Computed values

Task: estimate the AM05 result for zirconium replacing ytterbium (site 1 of 3) in Au3Yb7 in P63mc (1 in 28).
Answer: density of states within about 0.4 eV of the Fermi energy 0.685 states/eV per atom

Q: What does hybrid DFT (HSE06) give for the SnHfS3Se (110) surface in Imm2 (10.4 Å film)?
A: The calculated Eg^dir is 1.721 eV.

Q: What does DFT (r2SCAN) give for the ZnAg2La6 (11-20) surface in P-3m1 (10.9 Å film)?
A: The density of states within about 0.2 eV of the Fermi energy is 1.141 states/eV per atom.

Task: estimate the DFT (r2SCAN) result for scandium replacing zirconium in Ga4V2Zr in I4/mmm (1 in 4).
Answer: a-axis lattice constant 6.437 Å, unit-cell edge length c 5.156 Å, mean dopant–neighbour distance over the 4 closest atoms 2.739 Å and volume change per atom 0.068 %

Task: estimate the DFT (r2SCAN) result for the (11-20) surface of In3GaPAs3 in P3m1 (8.4 Å film).
Answer: VBM depth below vacuum 5.42 eV

Task: estimate the DFT (r2SCAN) result for a neutral missing indium atom (next to 2 As and 2 Sb) in In4PAs2Sb in P1 (32-atom cell).
Answer: mean outward relaxation of the nearest neighbours around the defect -0.439 Å and greatest distance moved by any host atom 0.629 Å

Q: What does EAM (force field) give for Pt8WMo3 in C2/m?
A: The Voigt–Reuss–Hill shear modulus is 29.71 GPa, the isotropic Young's modulus in the Voigt–Reuss–Hill (VRH) scheme is 85.04 GPa, the highest phonon frequency at q = 0 for the cell used in the calculation is 200.5 cm-1, the ΔE_mix vs. Immm WPt2 and Immm MoPt2 is -0.544 meV atom⁻¹, the νH is 0.431 and the polycrystalline longitudinal sound velocity is 3.693 km/s.

Q: What does BEEF-vdW give for the (100) surface of TiCo5 in Cmmm (7.0 Å film) (remark: doubtful)?
A: The vacuum work function is 4.44 eV.

Task: estimate the DFT (r2SCAN) result for germanium replacing silicon in RhLaMgSi2 in I-4m2 (1 in 10).
Answer: substitutional energy -0.03 eV

Q: What does DFT-PBEsol give for HfZr4N5 in I4/mmm?
A: The heat of formation is -1.98 eV/atom.

Q: What does HISS give for the CoIr2Sc3 (10-10) surface in P-3m1 (11.6 Å film)?
A: The total magnetic moment per atom is 0.22 Bohr magnetons per atom.

Task: estimate the r2SCAN+rVV10 result for the TiZnN2 (010) surface in Pna21 (16.2 Å film).
Answer: calculated Eg^dir 2.464 eV

Q: What does MS1 give for a two-dimensional structure of MnS2 in P63mc (4 layers)?
A: The largest atomic spin magnetic moment is 2.913 μB.

Q: What does r2SCAN+rVV10 give for molybdenum replacing hafnium (13-fold site) in CuHf3 in P4/mmm (1 in 24)?
A: The density of states within about 0.4 eV of the Fermi energy is 0.861 states/eV per atom.

Q: What does r2SCAN+SOC give for indium replacing aluminum in Al3Au7 in P63mc (1 in 12) (remark: doubtful: it includes the strain energy of another functional's geometry)?
A: The substitutional energy is 0.59 eV.

Q: What does hybrid DFT (HSE06) give for the BeSrAsH (11-20) surface in P3m1 (7.9 Å film)?
A: The distance between the top and bottom atomic planes of the slab is 7.969 Å and the min. internuclear distance is 1.421 Å.

Q: What does SG4 give for aluminum replacing gallium in GaCdNi4Ti2 in P4/mmm (1 in 4)?
A: The density of states within about 0.4 eV of the Fermi energy is 0.960 states/eV per atom.

Task: estimate the rVV10 result for As substituting for Se (site 2 of 2) in NbSe2 in Cm (1 in 24).
Answer: substitutional energy 1.43 eV

Task: estimate the MACE-MPA-0 (machine-learned potential) result for Ca9Te2SeC9 in P-62m.
Answer: transverse elastic wave velocity in the polycrystal 3.102 km/s and Debye temperature from elastic constants 380.5 K

Task: estimate the hybrid DFT (HSE06) result for a (11-20)-oriented film of AlGa4N2P3 (about 7 Å thick (on the ordered crystal's own axes)) (remark: doubtful: this k-mesh is coarse for a metal).
Answer: VBM depth below vacuum 5.91 eV

Q: What does DFT-PBEsol give for a (101)-oriented film of Ag2RhMg3 (about 9 Å thick (on the ordered crystal's own axes), with Zn for the outermost Ag)?
A: The mean nearest-neighbour (NN) spacing is 2.686 Å, the thickness excluding van der Waals radii is 8.166 Å and the minimum distance d_min from a substitution site to any atom in the rest of the slab is 2.493 Å.

Task: estimate the DFT-PBEsol result for germanium replacing antimony (site 2 of 2) in AlGaPSb in Pm (1 in 8) (remark: doubtful).
Answer: substitutional energy 0.51 eV

Task: estimate the DFT-PBEsol result for Sr3YRhO6 in R-3c.
Answer: a-axis lattice constant 9.695 Å and unit-cell edge length c 11.26 Å

Task: estimate the DFT (r2SCAN) result for SnCa2Ba4GeTe8 in C2/m (remark: doubtful).
Answer: mh* (harmonic average over directions) 0.695 m0